Computed values

Task: estimate the vdW-DF3-opt2 result for MnMo₂W (F-43m, #216).
Answer: DOS within ~0.2 eV of EF 0.987 states/eV per atom, average band velocity magnitude at EF 3.187 10⁵ m/s, arithmetic mean of the Voigt and Reuss shear moduli 117.9 GPa, E_VRH 310.2 GPa, C11 452.3 GPa and C12 195.3 GPa

Task: estimate the HSE06 result for WSi₂C₃ (P3m1, #156).
Answer: DOS within ~0.2 eV of EF 0.201 states/eV per atom

Q: What does r2SCAN give for trigonal BaSi2 (P-3m1) (-2.4% uniaxial strain along [0001])?
A: The DOS within ~0.2 eV of EF is 0.332 states/eV per atom, the average band velocity magnitude at EF is 5.786 10⁵ m/s, the strain-induced change in total energy is 3.577 meV atom⁻¹ and the tension-positive uniaxial stress is -1.658 GPa.

Q: What does PBEsol give for NiMnTaTi (F-43m, #216) (-0.5% (001) biaxial strain)?
A: The DOS within ~0.2 eV of EF is 1.082 states/eV per atom, the average band velocity magnitude at EF is 2.882 10⁵ m/s, the strain-induced change in total energy is 0.403 meV atom⁻¹ and the direction-averaged in-plane stress σip (positive for tension) is -1.020 GPa.

Task: estimate the r2SCAN result for Sr6AsN (C2/m) (-3% uniaxial strain along [100]).
Answer: DOS within ~0.2 eV of EF 0.757 states/eV per atom, strain-induced change in total energy 3.683 meV atom⁻¹ and tension-positive uniaxial stress -0.858 GPa

Q: What does LDA give for SnAu (Pnma, #62)?
A: The DOS within ~0.2 eV of EF is 0.440 states/eV per atom.

Task: estimate the HSE12s result for CuGeBiTe (R3m, #160).
Answer: DOS within ~0.2 eV of EF 0.078 states/eV per atom

Q: What does HSEsol give for Al4AsSbBi2 (P2/m) (at 2 GPa)?
A: The DOS within ~0.2 eV of EF is 0.358 states/eV per atom.

Q: What does PBEsol give for beta-tungsten monocarbide (lattice parameters set to TiC values)?
A: The DOS within ~0.2 eV of EF is 0.494 states/eV per atom.

Task: estimate the HSE06 result for Ga₆AgLa (P4/mmm, #123).
Answer: DOS within ~0.2 eV of EF 0.186 states/eV per atom

Q: What does r2SCAN give for ordered PbGe₀.₅Sn₀.₅ (P3m1, #156)?
A: The DOS within ~0.2 eV of EF is 0.171 states/eV per atom.

Q: What does HSE06 give for Ag3Al (Pm-3m) (on the lattice of Ag3In)?
A: The DOS within ~0.2 eV of EF is 0.255 states/eV per atom and the average band velocity magnitude at EF is 13.46 10⁵ m/s.

Task: estimate the r2SCAN+SOC result for FePd2Cu (P4/mmm).
Answer: DOS within ~0.2 eV of EF 0.587 states/eV per atom, maximum atom-resolved spin moment 3.313 Bohr magnetons and maximum on-site orbital magnetic moment (absolute value) 0.055 Bohr magnetons

Q: What does vdW-DF3-opt2 give for NiRh₂Mo₃ (P-6m2, #187)?
A: The DOS within ~0.2 eV of EF is 0.954 states/eV per atom.

Task: estimate the HSE06 result for AuCaSi₃ (I4mm, #107).
Answer: DOS within ~0.2 eV of EF 0.202 states/eV per atom

Q: What does PBEsol give for Zr₂WTaC₄ (Pmm2, #25)?
A: The DOS within ~0.2 eV of EF is 0.703 states/eV per atom, the arithmetic mean of the Voigt and Reuss shear moduli is 76.00 GPa, the E_VRH is 207.5 GPa, the isotropic Poisson ratio (VRH) is 0.365, the aggregate compressional wave velocity VP is 5.875 km s⁻¹ and the vt (polycrystal) is 2.707 km s⁻¹.